DFT results

| Formula | System | Method | Remark | Result |
|---|---|---|---|---|
| α-cristobalite SiO2(101) terminated by 4.9 non-geminal single silanol groups per nm² | reaction O-TaCl4* + AlHMe2 → O-TaHCl3* + AlMe2Cl (ligand swap with a co-reactant; following O-H* + TaCl5 → O-TaCl4* + HCl; the grafted Ta is bonded to one O and one OH of the surface), surface cell area 1.63 nm² | r²SCAN+rVV10 | - | zero-point correction to the reaction energy (from the separated reactants to the separated products) 0.05 eV |
| silicon-rich hydrogenated amorphous silicon nitride (SiN:H) with 13% H (modelled as Si52N56H16) | reaction Si-H + H2 → Si-H + H2 of one molecule with one Si-H bond, at one 1.49 Å bond picked as typical, with the attacked Si bonded to 1 H, 1 N and 2 Si, and the leaving H to 1 Si | r²SCAN+rVV10 | the glass is a bond-switching model; an exchange, so it measures only a rearrangement of the glass | zero-point correction to the reaction energy (from the free gas and the empty glass, with the by-product removed to the gas) 0.00 eV |